Task: estimate the r²SCAN+rVV10 result for a Bi-for-W substitution (Bi_{W}) (site 3 of 3) in S4Se4TaW3 in Pm, #6 (1/6 substitution).
Answer: substitutional energy 5.20 eV

Q: What does r2SCAN give for Au4CoRu4 in I4/mmm, #139 (remark: doubtful: the run may have ended in a false, metastable or unconverged electronic or spin state)?
A: The magnetic moment is 0.38 Bohr magnetons per atom.

Q: What does HSE06 give for the AlLaZn (0 1 0) surface in Pnma, #62 (9.3 Å slab)?
A: The workfunction is 3.37 eV.

Task: estimate the HSE06 result for the FeIr2Ni8 (0 0 1) surface in C2/m, #12 (10.9 Å slab) (remark: doubtful: it includes the strain energy of another functional's geometry).
Answer: specific surface energy 2.30 J m-2

Task: estimate the HSE06 result for Y4MnRe5Ni2Si8 in I-42m (remark: doubtful: the cell isn't fully relaxed).
Answer: magnetic moment 0.23 Bohr magnetons per atom

Task: estimate the HSE06 result for YZrN2 in P4/mmm.
Answer: near-Fermi-level density of states (DOS, window half-width ≈ 0.4 eV) 0.203 states/eV per atom

Q: What does PBEsol give for La2N8Na4ReTc in C2, #5?
A: The formation enthalpy is -0.58 eV atom⁻¹.

Task: estimate the r2SCAN result for the Cu2Ni3Ru (11-20) surface in P3m1, #156 (5.1 Å slab).
Answer: near-Fermi-level density of states (DOS, window half-width ≈ 0.2 eV) 0.876 states/eV per atom, spin polarization near the Fermi level -30.88 % and maximum site-projected spin moment 1.347 Bohr magnetons

Task: estimate the HSE06 result for an In-for-Cd substitution (In_{Cd}) in Cd2CsRb3Sn2 in Pm, #6 (with 12.5% indium).
Answer: calculated largest gap near EF 0.330 eV and calculated energy gap between occupied and unoccupied states 0.000 eV

Task: estimate the r2SCAN result for a Hg-for-Ga substitution (Hg_{Ga}) in AlGa3Li8Rh4 in P-43m, #215 (1/6 substitution).
Answer: a-axis lattice constant 5.984 Å, average nearest-neighbor distance at the 8-coordinate dopant site 2.687 Å and relative variation of the volume per atom 2.072 %

Q: What does PBEsol give for Ga substituting for Ni in Co2PdNi in P-6m2 (25% Ga)?
A: The a-axis lattice constant is 2.597 Å, the unit-cell parameter c is 16.25 Å, the average nearest-neighbor distance at the 12-coordinate dopant site is 2.580 Å and the relative variation of the volume per atom is 1.971 %.

Task: estimate the r2SCAN result for the Bi2CuTi4 (1 0 0) surface in I4/mcm, #140 (10.5 Å slab).
Answer: calculated Eg 0.00 eV